Computed values

| Crystal | Symmetry | Theory | Formation energy [eV per atom] |
|---|---|---|---|
| Mn3Zn2Ge5 (manganese zinc germanide) | Cmcm | r2SCAN | 0.0 |
| Th2PtH3O2 | Immm | r2SCAN+rVV10 | -1.9 |
| half-Heusler PtGdSb | - | r2SCAN | -1.3 |
| Co2Mn2VO10P | C2 | r2SCAN+U | -2.0 |